- a-Ga-Zn-O (cation ratio Ga:Zn = 1:5), Zn atom (with a share of the trapped electrons; neighbours O at 1.99, 2.05 and 2.17 Å; nearest metal Zn at 2.42 Å; 4.03 Å from the defect) at interstitial H (charge -1; as a hydroxyl; nearest metals Zn at 2.5 Å, Zn at 2.5 Å, Zn at 3.3 Å, Zn at 3.4 Å and Zn at 3.6 Å): r2SCAN (remark: such values missed their lab check; a learned potential made the glass; it may ionize in a larger cell; metals trap two of the electrons, and in HSE06 such forms are almost never as stable as charge +1) ⁶⁷Zn NQCC (C_Q) -19.2 MHz, EFG asymmetry parameter η 0.56
- a-Ga-Zn-O (cation ratio Ga:Zn = 1:1), Zn atom (bonded to 4 O at 1.90 to 2.21 Å), defect-free, melt-quenched sample 5: r²SCAN with semicore states (remark: such values missed their lab check; a learned potential made the glass) ⁶⁷Zn NQCC (C_Q) -23.6 MHz
- a-In-Zn-O (cation ratio In:Zn = 1:5), Zn atom (bonded to 5 O; 2.79 Å from the defect) at interstitial H (charge +1; as a hydroxyl; nearest metals Zn at 2.3 Å, Zn at 2.4 Å, Zn at 2.6 Å, Zn at 2.7 Å and Zn at 2.8 Å): HSE06 on r²SCAN geometries (remark: such values missed their lab check; a learned potential made the glass; includes a lasting rearrangement of the glass) ⁶⁷Zn NQCC (C_Q) 9.0 MHz
- amorphous In-Ga-Zn oxide (In:Ga:Zn = 1:3:6), Zn atom (bonded to 4 O; to 5 O without the defect; 2.41 Å from the defect) at an O vacancy (charge +2; the missing O was bonded to 1 Ga and 2 Zn; nearest metals Zn at 2.3 Å, Zn at 2.4 Å, Ga at 2.5 Å, Zn at 2.9 Å and Ga at 3.0 Å): r2SCAN (remark: such values missed their lab check; a learned potential made the glass) ⁶⁷Zn NQCC (C_Q) 34.4 MHz, EFG asymmetry parameter η 0.10
- a-In-Zn-O (cation ratio In:Zn = 1:3), Zn atom (with a share of the trapped electrons; neighbours O at 1.95, 2.02 and 2.12 Å; nearest metal Zn at 2.48 Å; 1.62 Å from the defect) at an O vacancy (charge 0; the missing O was bonded to 4 Zn; nearest metals Zn at 1.6 Å, Zn at 1.8 Å, Zn at 1.9 Å, Zn at 2.1 Å and Zn at 3.5 Å): LAK on r²SCAN geometries (remark: such values missed their lab check; a learned potential made the glass) ⁶⁷Zn NQCC (C_Q) 21.9 MHz, EFG asymmetry parameter η 0.54
- a-Ga-Zn-O (cation ratio Ga:Zn = 2:1), Zn atom (with a share of the trapped electrons; neighbours O at 1.99 and 2.04 Å; nearest metal Zn at 2.38 Å; 2.75 Å from the defect) at interstitial H (charge -1; as a hydroxyl; nearest metals Ga at 2.4 Å, Zn at 2.6 Å, Zn at 2.7 Å, Zn at 3.1 Å and Ga at 3.2 Å): HSE06 on r²SCAN geometries (remark: such values missed their lab check; a learned potential made the glass; metals trap two of the electrons) ⁶⁷Zn NQCC (C_Q) 38.2 MHz, EFG asymmetry parameter η 0.41
- amorphous In-Zn oxide (In:Zn = 1:2), Zn atom (neighbours O at 1.97, 2.00 and 2.04 Å; H at 1.67 Å; nearest metal Zn at 2.79 Å; 1.67 Å from the defect) at an O vacancy holding one H (charge +1; as H on metal; the missing O was bonded to 4 Zn; nearest metals Zn at 1.9 Å, Zn at 1.9 Å, Zn at 2.4 Å, Zn at 3.1 Å and Zn at 3.2 Å): r2SCAN (remark: such values missed their lab check; a learned potential made the glass) ⁶⁷Zn NQCC (C_Q) 14.8 MHz, EFG asymmetry parameter η 0.36
- a-In-Zn-O (cation ratio In:Zn = 1:1), Zn atom (bonded to 4 O; 3.48 Å from the defect) at an O vacancy holding one H (charge -1; as H on metal; the missing O was bonded to 1 In and 2 Zn; nearest metals Zn at 1.7 Å, In at 1.9 Å, Zn at 2.0 Å, Zn at 3.1 Å and Zn at 3.4 Å): r2SCAN (remark: such values missed their lab check; a learned potential made the glass; it may ionize in a larger cell; metals trap two of the electrons, and in HSE06 such forms are almost never as stable as charge +1) ⁶⁷Zn NQCC (C_Q) 34.5 MHz, EFG asymmetry parameter η 0.54
- non-crystalline In–Ga–Zn oxide with [In]:[Ga]:[Zn] = 2:1:3, Zn atom (bonded to 4 O; 2.96 Å from the defect) at interstitial H (charge -1; as H on metal; nearest metals Ga at 1.6 Å, In at 1.9 Å, Zn at 2.7 Å, Zn at 3.0 Å and Ga at 3.2 Å): HSE06 on r²SCAN geometries (remark: such values missed their lab check; a learned potential made the glass; usually not the lowest form at this charge; the sign means little, as η is near 1) ⁶⁷Zn NQCC (C_Q) 10.7 MHz
- amorphous InGaZnO₄, Zn atom (bonded to 5 O; to 4 O without the defect; 3.71 Å from the defect) at an O vacancy with one H 2.3 Å away (charge -1; as H on metal; the missing O was bonded to 1 In and 2 Ga; the metals nearest to the vacant site are Ga at 1.5 Å, Zn at 1.6 Å, Zn at 2.3 Å, Ga at 2.5 Å and Ga at 3.0 Å): HSE06 on r²SCAN geometries (remark: such values missed their lab check; a learned potential made the glass; metals trap two of the electrons, and in HSE06 such forms are almost never as stable as charge +1) ⁶⁷Zn NQCC (C_Q) 21.9 MHz
- a-Ga-Zn-O (cation ratio Ga:Zn = 1:2), Zn atom (bonded to 4 O at 1.92 to 1.98 Å) (the higher in coupling of 2 such), defect-free, melt-quenched sample 6: r²SCAN with semicore states (remark: such values missed their lab check; a learned potential made the glass) ⁶⁷Zn NQCC (C_Q) 19.8 MHz
- a-In-Zn-O (cation ratio In:Zn = 2:1), Zn atom (bonded to 4 O; to 5 O without the defect; 3.31 Å from the defect) at interstitial H (charge -1; as a hydroxyl; nearest metals Zn at 2.5 Å, Zn at 2.7 Å, In at 2.7 Å, In at 3.0 Å and In at 3.0 Å): LAK on r²SCAN geometries (remark: such values missed their lab check; a learned potential made the glass; the structure isn't a minimum in HSE06; it may ionize in a larger cell; metals trap two of the electrons, and in HSE06 such forms are almost never as stable as charge +1; includes a lasting rearrangement of the glass) ⁶⁷Zn NQCC (C_Q) -24.8 MHz
- amorphous In-Ga-Zn oxide (In:Ga:Zn = 1:1:4), Zn atom (bonded to 4 O; to 5 O without the defect; 2.46 Å from the defect) at an O vacancy holding one H (charge +1; as H on metal; the missing O was bonded to 2 Ga and 2 Zn; nearest metals Ga at 1.8 Å, Ga at 1.9 Å, Zn at 2.5 Å, Zn at 2.7 Å and Zn at 3.3 Å): LAK on r²SCAN geometries (remark: such values missed their lab check; a learned potential made the glass; includes a lasting rearrangement of the glass) ⁶⁷Zn NQCC (C_Q) -13.3 MHz